Task: estimate the r²SCAN+rVV10 result for CuBe$_2$GaTe$_4$ (I$\bar{4}$2m).
Answer: electron DOS mass m$_{de}$ 0.35 m_0, effective density of states in the conduction band at 300 K 5.3e+18 cm⁻³, energy difference between the first and second conduction bands 0.79 eV, hole eff. mass 0.40 m_0, density-of-states mass m$_d$* for holes 0.92 m_0 and effective density of states for holes at T = 300 K 2.2e+19 cm⁻³

Task: estimate the r²SCAN result for Li2TcGaH6 (Cm).
Answer: electron DOS mass m$_{de}$ 5.3 m_0, effective density of states in the conduction band at 300 K 3.1e+20 cm⁻³, energy difference between the first and second conduction bands 0.21 eV, hole eff. mass 1.2 m_0, density-of-states mass m$_d$* for holes 2.6 m_0 and effective density of states for holes at T = 300 K 1e+20 cm⁻³

Task: estimate the r²SCAN result for Li$_2$In(HPO$_4$)(PO$_4$) (P2$_1$).
Answer: electron DOS mass m$_{de}$ 0.60 m_0, effective density of states in the conduction band at 300 K 1.2e+19 cm⁻³, energy difference between the first and second conduction bands 1.35 eV, hole eff. mass 6.8 m_0, density-of-states mass m$_d$* for holes 13 m_0 and effective density of states for holes at T = 300 K 1.2e+21 cm⁻³

Q: What does r²SCAN give for Mg2InNpO6 (R3)?
A: The electron DOS mass m$_{de}$ is 27 m_0, the effective density of states in the conduction band at 300 K is 3.6e+21 cm⁻³, the energy separation to the next conduction band of the same spin is 0.01 eV, the energy separation to the opposite-spin conduction band minimum is 0.49 eV, the hole eff. mass is 7.1 m_0 and the density-of-states mass m$_d$* for holes is 12 m_0.

Q: What does r²SCAN+rVV10 give for KCaPSe$_4$ (P2$_1$/m)?
A: The electron DOS mass m$_{de}$ is 0.73 m_0, the effective density of states in the conduction band at 300 K is 1.6e+19 cm⁻³, the energy difference between the first and second conduction bands is 0.26 eV, the hole eff. mass is 1.2 m_0, the density-of-states mass m$_d$* for holes is 2.0 m_0 and the effective density of states for holes at T = 300 K is 6.8e+19 cm⁻³.

Task: estimate the r²SCAN+rVV10 result for SrYAuTe$_2$Se (Cmcm).
Answer: electron DOS mass m$_{de}$ 0.98 m_0, effective density of states in the conduction band at 300 K 2.4e+19 cm⁻³, energy difference between the first and second conduction bands 0.10 eV, hole eff. mass 0.39 m_0, density-of-states mass m$_d$* for holes 0.49 m_0 and effective density of states for holes at T = 300 K 8.6e+18 cm⁻³

Q: What does r²SCAN+rVV10 give for C$_{28}$H$_{28}$N$_4$O$_2$S$_2$ (P$\bar{1}$)?
A: The electron DOS mass m$_{de}$ is 14 m_0, the effective density of states in the conduction band at 300 K is 1.3e+21 cm⁻³, the energy difference between the first and second conduction bands is 1.09 eV, the hole eff. mass is 13 m_0, the density-of-states mass m$_d$* for holes is 8.6 m_0 and the effective density of states for holes at T = 300 K is 6.3e+20 cm⁻³.

Q: What does r²SCAN+rVV10 give for C26H32N2NiO2S4 (P-1)?
A: The electron DOS mass m$_{de}$ is 12 m_0, the effective density of states in the conduction band at 300 K is 1e+21 cm⁻³, the energy difference between the first and second conduction bands is 0.16 eV, the density-of-states mass m$_d$* for holes is 15 m_0, the effective density of states for holes at T = 300 K is 1.5e+21 cm⁻³ and the VB1–VB2 splitting is 0.13 eV.

Q: What does r²SCAN+rVV10 give for Na$_3$TlPa$_2$Te$_6$ (C2/m)?
A: The electron DOS mass m$_{de}$ is 5.6 m_0, the effective density of states in the conduction band at 300 K is 3.3e+20 cm⁻³, the energy separation to the next conduction band of the same spin is 0.04 eV, the density-of-states mass m$_d$* for holes is 18 m_0, the effective density of states for holes at T = 300 K is 1.9e+21 cm⁻³ and the energy separation to the next valence band of the same spin is 0.03 eV.

Q: What does r²SCAN+rVV10 give for NdTbBr$_5$ (P2$_1$/m)?
A: The electron DOS mass m$_{de}$ is 1.9 m_0, the effective density of states in the conduction band at 300 K is 6.5e+19 cm⁻³, the energy separation to the next conduction band of the same spin is 0.01 eV, the hole eff. mass is 5.7 m_0, the density-of-states mass m$_d$* for holes is 7.6 m_0 and the effective density of states for holes at T = 300 K is 5.2e+20 cm⁻³.

Task: estimate the r²SCAN result for Tb$_3$Au$_3$Sb$_4$ (I$\bar{4}$3d).
Answer: electron DOS mass m$_{de}$ 0.46 m_0, effective density of states in the conduction band at 300 K 7.8e+18 cm⁻³, energy difference between the first and second conduction bands 0.00 eV, hole eff. mass 1.2 m_0, density-of-states mass m$_d$* for holes 5.3 m_0 and effective density of states for holes at T = 300 K 3.1e+20 cm⁻³

Task: estimate the r²SCAN+rVV10 result for KPaTe$_2$Cl (P2$_1$/m).
Answer: electron DOS mass m$_{de}$ 8.7 m_0, effective density of states in the conduction band at 300 K 6.4e+20 cm⁻³, energy separation to the next conduction band of the same spin 0.04 eV, density-of-states mass m$_d$* for holes 22 m_0, effective density of states for holes at T = 300 K 2.6e+21 cm⁻³ and energy separation to the next valence band of the same spin 0.05 eV

Q: What does r²SCAN give for ZnS (P3m1)?
A: The electron DOS mass m$_{de}$ is 0.20 m_0, the effective density of states in the conduction band at 300 K is 2.3e+18 cm⁻³, the energy difference between the first and second conduction bands is 0.01 eV, the hole eff. mass is 1.3 m_0, the density-of-states mass m$_d$* for holes is 1.9 m_0 and the effective density of states for holes at T = 300 K is 6.6e+19 cm⁻³.
As measured, ZnS (phase not stated) has a hole mass of 0.58 m_e.

Q: What does r²SCAN give for NaMn$_2$Cr$_3$S$_8$ (R3m)?
A: The electron DOS mass m$_{de}$ is 0.75 m_0, the effective density of states in the conduction band at 300 K is 1.6e+19 cm⁻³, the energy separation to the next conduction band of the same spin is 0.76 eV, the energy separation to the opposite-spin conduction band minimum is 0.90 eV, the hole eff. mass is 0.75 m_0 and the density-of-states mass m$_d$* for holes is 0.60 m_0.

Q: What does r²SCAN+U give for Cs2TlMoF6 (Fm-3m)?
A: The electron DOS mass m$_{de}$ is 1.4 m_0, the effective density of states in the conduction band at 300 K is 4.1e+19 cm⁻³, the energy separation to the next conduction band of the same spin is 0.60 eV, the energy separation to the opposite-spin conduction band minimum is 0.22 eV, the hole eff. mass is 42 m_0 and the density-of-states mass m$_d$* for holes is 27 m_0.

Task: estimate the r²SCAN+rVV10 result for Na$_2$SrCl$_4$ (Cmcm).
Answer: electron DOS mass m$_{de}$ 0.76 m_0, effective density of states in the conduction band at 300 K 1.7e+19 cm⁻³, energy difference between the first and second conduction bands 0.17 eV, hole eff. mass 2.6 m_0, density-of-states mass m$_d$* for holes 2.8 m_0 and effective density of states for holes at T = 300 K 1.2e+20 cm⁻³

Task: estimate the r²SCAN+rVV10 result for KNbBr6 (C2/c).
Answer: electron DOS mass m$_{de}$ 2.2 m_0, effective density of states in the conduction band at 300 K 8.2e+19 cm⁻³, energy difference between the first and second conduction bands 0.10 eV, hole eff. mass 4.7 m_0, density-of-states mass m$_d$* for holes 9.8 m_0 and effective density of states for holes at T = 300 K 7.7e+20 cm⁻³

Q: What does r²SCAN give for LiVSeS (P$\bar{3}$m1)?
A: The electron DOS mass m$_{de}$ is 3.2 m_0, the effective density of states in the conduction band at 300 K is 1.4e+20 cm⁻³, the energy separation to the next conduction band of the same spin is 0.01 eV, the hole eff. mass is 3.3 m_0, the density-of-states mass m$_d$* for holes is 6.5 m_0 and the effective density of states for holes at T = 300 K is 4.2e+20 cm⁻³.

Q: What does r²SCAN+U give for SrCoRuO$_6$ (P312)?
A: The electron DOS mass m$_{de}$ is 4.0 m_0, the effective density of states in the conduction band at 300 K is 2e+20 cm⁻³, the energy separation to the next conduction band of the same spin is 0.00 eV, the hole eff. mass is 5.3 m_0, the density-of-states mass m$_d$* for holes is 5.6 m_0 and the effective density of states for holes at T = 300 K is 3.3e+20 cm⁻³.

Task: estimate the r²SCAN+rVV10 result for C11H14Cl2O (P21).
Answer: electron DOS mass m$_{de}$ 11 m_0, effective density of states in the conduction band at 300 K 8.6e+20 cm⁻³, energy difference between the first and second conduction bands 0.02 eV, hole eff. mass 13 m_0, density-of-states mass m$_d$* for holes 13 m_0 and effective density of states for holes at T = 300 K 1.2e+21 cm⁻³

Q: What does r²SCAN give for Pb2Cu3B4O11 (P2/c)?
A: The electron DOS mass m$_{de}$ is 13 m_0, the effective density of states in the conduction band at 300 K is 1.2e+21 cm⁻³, the energy separation to the next conduction band of the same spin is 0.00 eV, the hole eff. mass is 16 m_0, the density-of-states mass m$_d$* for holes is 11 m_0 and the effective density of states for holes at T = 300 K is 8.7e+20 cm⁻³.

Task: estimate the r²SCAN result for Pb2ZnPuO8 (C2/m).
Answer: electron DOS mass m$_{de}$ 5.8 m_0, effective density of states in the conduction band at 300 K 3.5e+20 cm⁻³, energy separation to the next conduction band of the same spin 0.01 eV, hole eff. mass 2.9 m_0, density-of-states mass m$_d$* for holes 4.4 m_0 and effective density of states for holes at T = 300 K 2.3e+20 cm⁻³

Task: estimate the r²SCAN+U+rVV10 result for C$_3$H$_3$MnNaO$_6$ (P2$_1$3).
Answer: electron DOS mass m$_{de}$ 18 m_0, effective density of states in the conduction band at 300 K 1.9e+21 cm⁻³, energy separation to the next conduction band of the same spin 0.00 eV, density-of-states mass m$_d$* for holes 22 m_0, effective density of states for holes at T = 300 K 2.6e+21 cm⁻³ and energy separation to the next valence band of the same spin 0.00 eV

Q: What does r²SCAN give for ordered K$_{0.5}$Na$_{0.5}$OH (I4/mcm)?
A: The electron DOS mass m$_{de}$ is 0.47 m_0, the effective density of states in the conduction band at 300 K is 8.1e+18 cm⁻³, the energy difference between the first and second conduction bands is 3.19 eV, the hole eff. mass is 3.7 m_0, the density-of-states mass m$_d$* for holes is 5.5 m_0 and the effective density of states for holes at T = 300 K is 3.2e+20 cm⁻³.